DFT results

Compound  Case  Functional  Average Sb-Cl bond distance [Å]  Shortest Cl···Cl contact between neighboring molecules [Å]  Minimum intermolecular Sb–Cl distance [Å]
SbCl5 in the solid state  molecular crystal, space group C2221  rev-vdW-DF2  2.353  3.22  4.35